Calculated properties

Q: What does CHGNet 0.3.0 (machine-learned potential) give for TiF2 [Fm-3m] (remark: without LO-TO splitting)?
A: The highest zone-center phonon is 223 cm⁻¹.